{"formula": "SiOC(CH3)(CHC(CH3)(O))(a) fragmentation to acac(a) + Si(a) on (111)-oriented iridium", "case": "acac: acetylacetonate", "xc": "r2SCAN+rVV10//rev-vdW-DF2", "remark": "not checked against measurements", "reaction energy (each species adsorbed separately) [eV]": 0.34}
{"formula": "non-crystalline TiO2 with 4.1 surface OH groups per square nanometer", "case": "reaction O-H* + Ru(EtCp)2 → O-Ru(EtCp)* + EtCpH (Ru(EtCp)2 = bis(ethylcyclopentadienyl)ruthenium) at a full inhibitor layer of acetic acid (bound by AcOH + OH* → C2H3O2* + H2O; 4.1 per nm²), less one molecule per cell,, surface cell area 1.46 nm², p = 10 Pa", "xc": "transition-state theory on HSE06-D3(BJ)//r2SCAN+rVV10", "remark": "not checked against measurements; one patch of a glass that a learned potential made; the separated products may be too high; with estimated vibrations", "Arrhenius activation energy of desorption of the gaseous product (250 °C) [eV]": 1.81, "log10 of the rate constant of desorption of the gaseous product in s⁻¹ (250 °C)": 0.8}
{"formula": "amorphous InGaZnO_x (In/Ga/Zn molar ratio 2/1/1)", "case": "O atom (bonded to 3 In and 1 Ga; to 2 In, 1 Ga and 1 Zn without the defect; 2.55 Å from the defect) at an O vacancy holding two H (charge 0; as two H on metals; the missing O was bonded to 3 In and 1 Zn; nearest metals In at 2.0 Å, In at 2.2 Å, In at 2.3 Å, Zn at 3.1 Å and Ga at 3.6 Å)", "xc": "r²SCAN", "remark": "not checked against measurements; a learned potential made the glass; with the core hole its sign may differ", "initial-state O 1s binding-energy shift (relative to its element's mean in the defect-free film) [eV]": 0.01, "initial-state O 1s binding-energy shift (relative to the same atom without the defect) [eV]": -0.37}
{"formula": "2H-MoSe2", "sg": "P63/mmc", "case": "Zr on Mo's site", "xc": "DD-RSH-CAM", "remark": "a lower state may be missing", "highest stable charge [e]": 0.00}
{"formula": "amorphous InGaZnO_x (In/Ga/Zn molar ratio 4/1/1)", "case": "In atom (with a share of the trapped electrons; neighbours O at 2.10, 2.15, 2.18 and 2.33 Å; nearest metal In at 3.04 Å; 5.82 Å from the defect) at interstitial H (charge -1; as a hydroxyl; nearest metals Ga at 2.4 Å, In at 2.6 Å, In at 2.7 Å, In at 2.8 Å and In at 3.2 Å)", "xc": "HSE06 on r2SCAN geometries", "remark": "such values missed their lab check, which had only other elements; a learned potential made the glass; metals trap two of the electrons, and in HSE06 such forms are almost never as stable as charge +1; includes a lasting rearrangement of the glass", "quadrupole coupling C_Q of ¹¹⁵In [MHz]": 290, "field-gradient asymmetry η": 0.28}
{"formula": "Si", "case": "substitutional gold complexed with a hydrogen interstitial (Au_Si–H_i), charge 0, spin 1, about Cs symmetry, nucleus: Si with 1 H at 1.69 Å, 3 Si at 2.33 to 2.35 Å and 1 Au at 2.55 Å, 2.55 Å from the atom with the most spin", "xc": "HSE06", "remark": "the ground state is unsure; the isotropic part lacks core polarization", "principal ²⁹Si hyperfine value (smallest in size) [MHz]": 2.98, "principal ²⁹Si hyperfine value (middle in size) [MHz]": 3.60, "principal ²⁹Si hyperfine value (largest in size) [MHz]": -15.2}
{"formula": "acid hydrolysis of the Si–N bond in the silicon nitride cluster model Si(OH)2F-NHSiH3 by H3O⁺ in aqueous solution", "case": "3 extra explicit H2O, [etchant] = 1 M, associative pathway", "xc": "LC-ωPBE-D3(BJ)/SMD//B3LYP-D4", "remark": "this method missed its lab check; the change with temperature is unreliable; ωB97M-V's Si-N barriers are far below those from measured etch rates", "log10 of the Eyring rate per bond in s⁻¹ (80 °C, 1 mol/L of etchant)": 3.3, "log10 of the Eyring rate per bond in s⁻¹ (160 °C, 1 mol/L of etchant)": 3.2}
{"formula": "gas-phase dissociative electron attachment e⁻ + Ta(NtBu)(NMe2)3 → Ta(NMe2)3⁻ + NtBu", "xc": "B2GP-PLYP-D3(BJ)//ωB97X-D3(BJ)", "remark": "not checked against measurements; spin-contaminated; an electronic state is unsure", "thermochemical threshold energy at 0 K [eV]": 6.85}